First-principles data

Bi2O2Se [No. 15], (001) face, thickness t = 8.6 Å; r²SCAN; ionization energy: 6.03 eV; vs measured: Bi2O2Se (I4/mmm): ionisation energy = 5.1 eV (n-type, valence band level)
Cd2ZnS2Te [No. 8], (010) face, thickness t = 8.3 Å; r2SCAN+SOC; ionization energy: 5.87 eV
HgZn3SSe3 [No. 8], (010) face, thickness t = 10.0 Å; r²SCAN; ionization energy: 5.88 eV
SrLa2SnO6 [No. 14], (001) face, thickness t = 9.0 Å; HSE06; ionization energy: 5.91 eV
KBr3 [No. 166], (11-20) face, thickness t = 10.6 Å; PBEsol+D3(BJ); ionization energy: 5.94 eV
Pb5SnS4Se2 [No. 164], (10-10) face, thickness t = 7.3 Å; PBEsol; ionization energy: 4.94 eV
Sn3Ge4 [C2/m], (001) surface, 12.8 Å film, hydrogen-capped; HISS (remark: doubtful: this k-mesh is coarse for a metal); ionization energy: 4.86 eV
KNa2VO4, (100)-oriented slab, with a thickness of about 14 Å, orientation given in the ordered crystal's own axes; HSE06; ionization energy: 7.20 eV
Fe2P2O7 [No. 12], (010) face, thickness t = 4.0 Å; HSE06 (remark: doubtful); ionization energy: 6.14 eV
Pb3SeTe2 [P4/nmm], (001) surface, 18.8 Å film; r²SCAN; ionization energy: 4.63 eV
Ge2Sb2SeTe4 [Cm], (010) surface, 11.8 Å film; LDA; ionization energy: 4.76 eV
CaZnP [No. 12], (110) face, thickness t = 7.4 Å; r²SCAN; ionization energy: 3.96 eV
Ta2Se3 [No. 11], (110) face, thickness t = 11.9 Å; r²SCAN; ionization energy: 3.50 eV
BeCd3S2Te2 [No. 160], (11-20) face, thickness t = 6.3 Å; r²SCAN; ionization energy: 5.84 eV
MnGa2O4 [No. 12], (010) face, thickness t = 6.0 Å; PBEsol (remark: not the ground state); ionization energy: 4.37 eV
SrHN [No. 63], (001) face, thickness t = 8.1 Å; optB88-vdW; ionization energy: 2.85 eV
In2ZrSe3 [P21/m], sheet, 2 layers; r2SCAN+rVV10+SOC; ionization energy: 4.20 eV
Mo2SSeTe2, neutral Se vacancy defect in a sheet, cell size N_atoms = 36; PBEsol (remark: doubtful); ionization energy: 5.08 eV
La2GeI2 [No. 166], two-dimensional (2D) nanosheet, 3 layers thick; r2SCAN+D3(BJ); ionization energy: 5.06 eV
AgBr3 [No. 166], (11-20) face, thickness t = 12.5 Å; r²SCAN; ionization energy: 6.33 eV
Cd2HgS2Te [No. 119], (100) face, thickness t = 4.3 Å; r2SCAN+D4; ionization energy: 5.56 eV
GaAlP2 [P21/m], (001) surface, 19.3 Å film; GAM; ionization energy: 4.84 eV
LaYO3 [No. 191], (10-11) face, thickness t = 8.1 Å; HSE12; ionization energy: 5.08 eV
BaCa2Br6 [No. 162], (11-20) face, thickness t = 3.7 Å; WC; ionization energy: 6.51 eV